First-principles data

We ran r2SCAN+rVV10 on a freestanding (-111)-oriented monoclinic Hf0.5Zr0.5O2 (P21/c) thin film with a thickness of 6 cation layers (Hf and Zr in alternate planes, bare, doped with 2 Gd for Hf and 1 O vacancy per 44 Å² cell, dopants in the outermost cation layer) (remark: not checked against measurements) and found that its average bond-vector distortion on doping, cation layer 1 counted from the dopant side is 0.46 angstrom, its average bond-vector distortion on doping, cation layer 2 counted from the dopant side is 0.08 angstrom, its average bond-vector distortion on doping, cation layer 3 counted from the dopant side is 0.02 angstrom, its average bond-vector distortion on doping, cation layer 4 counted from the dopant side is 0.01 angstrom, its average bond-vector distortion on doping, cation layer 5 counted from the dopant side is 0.01 angstrom and its average bond-vector distortion on doping, cation layer 6 counted from the dopant side is 0.00 angstrom.

We ran r2SCAN+rVV10 on a freestanding (-111)-oriented monoclinic ZrO2 (P21/c) thin film with a thickness of 6 cation layers (with 2 H2O taken up on each face, doped with 2 Al for Zr and 1 O vacancy per 44 Å² cell, dopants in the second cation layer) (remark: not checked against measurements) and found that its average bond-vector distortion on doping, cation layer 1 counted from the dopant side is 0.55 angstrom, its average bond-vector distortion on doping, cation layer 2 counted from the dopant side is 0.64 angstrom, its average bond-vector distortion on doping, cation layer 3 counted from the dopant side is 0.27 angstrom, its average bond-vector distortion on doping, cation layer 4 counted from the dopant side is 0.13 angstrom, its average bond-vector distortion on doping, cation layer 5 counted from the dopant side is 0.07 angstrom and its average bond-vector distortion on doping, cation layer 6 counted from the dopant side is 0.05 angstrom.

When a free-standing rutile (P42/mnm) TiO2(110) slab with 6 cation layers (2×1 cell, bare, doped with 2 N for O and 1 O vacancy per 38 Å² cell, dopants in the second cation layer) is calculated with r2SCAN+rVV10 (remark: not checked against measurements), the average bond-vector distortion on doping, cation layer 1 counted from the dopant side is 0.32 angstrom, the average bond-vector distortion on doping, cation layer 2 counted from the dopant side is 0.32 angstrom, the average bond-vector distortion on doping, cation layer 3 counted from the dopant side is 0.05 angstrom, the average bond-vector distortion on doping, cation layer 4 counted from the dopant side is 0.02 angstrom, the average bond-vector distortion on doping, cation layer 5 counted from the dopant side is 0.01 angstrom and the average bond-vector distortion on doping, cation layer 6 counted from the dopant side is 0.01 angstrom.

When a vacuum-separated HfO2 (100) slab containing 6 cation planes and constructed from the non-centrosymmetric orthorhombic structure (space group Pca2_1) (polar axis c, 1×2 cell, bare, doped with 1 Mg for Hf and 1 O vacancy per 51 Å² cell, dopants in the outermost cation layer) is calculated with r2SCAN+rVV10 (remark: not checked against measurements; the doped film is only metastable), the average bond-vector distortion on doping, cation layer 1 counted from the dopant side is 0.56 angstrom, the average bond-vector distortion on doping, cation layer 2 counted from the dopant side is 0.13 angstrom, the average bond-vector distortion on doping, cation layer 3 counted from the dopant side is 0.03 angstrom, the average bond-vector distortion on doping, cation layer 4 counted from the dopant side is 0.01 angstrom, the average bond-vector distortion on doping, cation layer 5 counted from the dopant side is 0.01 angstrom and the average bond-vector distortion on doping, cation layer 6 counted from the dopant side is 0.00 angstrom.

When a freestanding (-111)-oriented monoclinic HfO2 (P21/c) thin film with a thickness of 6 cation layers (bare, doped with 1 Al for Hf and 1 interstitial H per 44 Å² cell, dopants in the middle layers) is calculated with r2SCAN+rVV10 (remark: not checked against measurements), the average change in bond vectors upon doping, cation layer 1 counted inward from the surface, mean over both sides is 0.03 angstrom, the average change in bond vectors upon doping, cation layer 2 counted inward from the surface, mean over both sides is 0.06 angstrom and the average change in bond vectors upon doping, cation layer 3 counted inward from the surface, mean over both sides is 0.13 angstrom.

We ran r2SCAN+rVV10 on a freestanding (001)-oriented monoclinic HfO2 (P21/c) thin film with a thickness of 6 cation layers (2×1 cell, bare, doped with 2 Dy for Hf and 1 O vacancy per 53 Å² cell, dopants in the middle layers) (remark: not checked against measurements) and found that its average change in bond vectors upon doping, cation layer 1 counted inward from the surface, mean over both sides is 0.06 angstrom, its average change in bond vectors upon doping, cation layer 2 counted inward from the surface, mean over both sides is 0.11 angstrom and its average change in bond vectors upon doping, cation layer 3 counted inward from the surface, mean over both sides is 0.31 angstrom.

When a vacuum-separated ZrO2 (001) slab containing 6 cation planes and constructed from the non-centrosymmetric orthorhombic structure (space group Pca2_1) (polar axis c, 1×2 cell, with 2 × (OH⁻ added on the positive face and H⁺ added on the negative face), doped with 1 Ti for Zr per 53 Å² cell, dopants in the middle layers) is calculated with r2SCAN+rVV10 (remark: not checked against measurements), the mean bond-vector displacement upon doping in cation plane 1, counted from the positive polarization face is 0.01 angstrom, the mean bond-vector displacement upon doping in cation plane 2, counted from the positive polarization face is 0.01 angstrom, the mean bond-vector displacement upon doping in cation plane 3, counted from the positive polarization face is 0.04 angstrom, the mean bond-vector displacement upon doping in cation plane 4, counted from the positive polarization face is 0.08 angstrom, the mean bond-vector displacement upon doping in cation plane 5, counted from the positive polarization face is 0.04 angstrom and the mean bond-vector displacement upon doping in cation plane 6, counted from the positive polarization face is 0.03 angstrom.

When a free-standing rock-salt (Fm-3m) MgO(100) slab with 7 cation layers (3×3 cell, bare, doped with 1 Zn for Mg per 79 Å² cell, dopants in the middle layers) is calculated with r2SCAN+rVV10 (remark: not checked against measurements), the average change in bond vectors upon doping, cation layer 1 counted inward from the surface, mean over both sides is 0.00 angstrom, the average change in bond vectors upon doping, cation layer 2 counted inward from the surface, mean over both sides is 0.00 angstrom, the average change in bond vectors upon doping, cation layer 3 counted inward from the surface, mean over both sides is 0.01 angstrom and the average change in bond vectors upon doping, cation layer 4 counted inward from the surface, mean over both sides is 0.01 angstrom.

We ran r2SCAN+rVV10 on a free-standing slab model of the anatase (I41/amd) TiO2 (101) surface containing 6 cation layers (2×1 cell, bare, doped with 1 Ta for Ti and 1 N for O per 39 Å² cell, dopants in the second cation layer) (remark: not checked against measurements) and found that its average bond-vector distortion on doping, cation layer 1 counted from the dopant side is 0.07 angstrom, its average bond-vector distortion on doping, cation layer 2 counted from the dopant side is 0.10 angstrom, its average bond-vector distortion on doping, cation layer 3 counted from the dopant side is 0.02 angstrom, its average bond-vector distortion on doping, cation layer 4 counted from the dopant side is 0.01 angstrom, its average bond-vector distortion on doping, cation layer 5 counted from the dopant side is 0.00 angstrom and its average bond-vector distortion on doping, cation layer 6 counted from the dopant side is 0.00 angstrom.